First-principles data

r²SCAN gives the (110) surface of Li1 Pd2 Sb1 (space group Fm-3m, cubic) (4.5 Å thick film) (remark: doubtful: it includes the strain energy of another functional's geometry) an E_surf of 0.7 J m-2.
MACE-MPA-0 (machine-learned potential) predicts that the (010) surface of C1 N2 Ti3 (space group C2/c, monoclinic) (9.0 Å thick film) has an E_surf of 3.1 J m-2.
PBEsol predicts that the (110) surface of Nb1 Si4 Ti1 (space group F222, orthorhombic) (6.2 Å thick film) has an E_surf of 2.7 J m-2.
PET-OMAD-S (machine-learned potential) predicts that the (110) surface of N1 Ti1 (7.5 Å thick film) has an E_surf of 3.0 J m-2.
PBEsol gives the (110) surface of tetragonal LaC2 (space group I4/mmm, tetragonal) (16.5 Å thick film) an E_surf of 0.6 J m-2.
SevenNet-0 (machine-learned potential) gives the (001) surface of B33 HfNi (6.1 Å thick film) an E_surf of 1.8 J m-2.
PBEsol gives the (11-20) surface of Al2 C2 Ti1 W3 (space group P3m1, trigonal) (4.5 Å thick film) an E_surf of 2.8 J m-2.
MACE-MPA-0 (machine-learned potential) predicts that the (11-20) surface of InBNP (space group P3m1) (5.1 Å film) has an E_surf of 0.5 J m-2.
PBE gives the (010) surface of As2 Cd1 Rb1 Y1 (space group Cmc21, orthorhombic) (15.0 Å thick film) (remark: doubtful: it includes the strain energy of another functional's geometry) an E_surf of 0.9 J m-2.
PET-OMAD-S (machine-learned potential) predicts that the (100) surface of AuTlSe2 (space group I-4m2) (3.7 Å film) (remark: doubtful: the cells may differ in a second way, such as a distortion that only some of them made, so their differences needn't come from the stated change) has an E_surf of 0.3 J m-2.
PBEsol predicts that the (110) surface of TiCu2Al (space group P4mm) (8.3 Å film) (remark: doubtful: it includes the strain energy of another functional's geometry) has an E_surf of 2.0 J m-2.
r²SCAN gives the (100) surface of N1 Nb1 Ta1 (space group P4/nmm, tetragonal) (4.7 Å thick film) an E_surf of 2.7 J m-2.